- gas-phase reaction ReCp(CO)2(OH2) → ReCp(CO)2 + H2O: a collision-limit estimate on CCSD(T)//PBE0-D3(BJ) (remark: not checked against measurements) log10 of the upper-bound first-order rate constant (s⁻¹) in the high-pressure limit at 200 °C 6.6, log10 of the upper-bound first-order rate constant (s⁻¹) in the high-pressure limit at 300 °C 8.5, log10 of the upper-bound first-order rate constant (s⁻¹) in the high-pressure limit at 400 °C 9.7
- aqueous cleavage of the Si-O bond of Si(CH(CH3)2)(OH)2-OSiH3 (a cluster model of a low-k film or a silane's monolayer) by OH⁻, 3 further explicit waters, etchant at 1 mol/L, associative path: r2SCAN-D4/SMD//B3LYP-D4 (remark: this method missed its lab check; the change with temperature is unreliable) decadic logarithm of the Eyring–Polanyi rate per bond in s⁻¹ at 80 °C with etchant at 1 mol dm⁻³ 3.8
- the reaction CH3* → CH2* + H* on Mo(111): rev-vdW-DF2 (remark: not checked against measurements) surface reaction energy ΔE, each adsorbate in its own cell -0.08 eV
- O interstitial in an amorphous In-Ga mixed oxide (In:Ga = 1:5 by moles of metal), at a site where it rests at charge 0 as a peroxide ion, with O bonded to Ga at 1.99 Å, Ga at 2.07 Å, and O bonded to Ga at 1.88 Å, Ga at 2.34 Å, Fermi level at the conduction band minimum, against ½O2: HISS (remark: a learned potential made the glass; not checked against measurements, and a related check on crystals missed; a single hole may be bound too weakly; one site in one model; a lower form of another sort isn't counted) E_form, charge state -1 -1.16 eV